Computed values

trigonal Co2O4Pd (P-3m1, No. 164) by DFT-r2SCAN (remark: the magnetic order is undecided) => largest atomic magnetic moment 0.28 μ_B, magnetization 0.00 T, spin polarization ratio at the Fermi energy (absolute value) 0.00 %, energy of the lowest non-ferromagnetic order relative to the ferromagnetic state -4 meV per magnetic atom
trigonal AgLa2O2P (P3m1, No. 156) by DFT-r2SCAN => volumetric mass density 6.25 g/cm^3, energy relative to competing phases 142 meV/atom, cohesive energy of the solid 5.64 eV/atom
cubic BaBiO6TeTl (F-43m, No. 216) by DFT-HSE06 => calculated band-gap energy 2.52 eV
MgPt5Si (P4/mmm) by DFT-HSE06 => calculated band-gap energy 0.00 eV
rhombohedral Al2CuHf2N5 (R-3m, No. 166) by DFT-r2SCAN => volume 11.8 Å³ per atom
cubic Ru2ScW (Fm-3m, No. 225), (331)-oriented surface by DFT-r2SCAN => workfunction 4.02 eV
tetragonal O2Os2Ti5 (I4/mmm, No. 139) by DFT-r2SCAN => bulk modulus B 225 GPa
Ti2Cd3Al (Cmcm) by DFT-r2SCAN => magnetic moment per atom 0.00 μB/atom
rhombohedral In3Mn3O12SbSn (R3, No. 146) by r²SCAN+U => bulk modulus B 149 GPa
rhombohedral BS2SeW (R3m, No. 160) by HSE06+D3 => ΔEf -0.64 eV/atom
Mo8ReS15 (Cm) by r²SCAN+rVV10 => largest atomic magnetic moment 2.23 μ_B, magnetization 0.00 T, energy of the lowest non-ferromagnetic order relative to the ferromagnetic state -37 meV per magnetic atom
orthorhombic Ca3NiP2 (Pnma, No. 62) by DFT-r2SCAN => shear modulus μ 37 GPa, Young's modulus (Y) 92 GPa
HgMo2Te4 (R-3m) by DFT-HSE06 => calculated band-gap energy 1.34 eV
Ta16Ru7 (I4/mmm) by DFT-r2SCAN => volume 16.6 Å³ per atom
monoclinic Pb3Pd5 (P2/c, No. 13), (011)-oriented surface by DFT-r2SCAN => workfunction 4.26 eV
Li8PbHg4Sn3Te16 (P-4m2) by r²SCAN+rVV10 => volume 32.4 Å³ per atom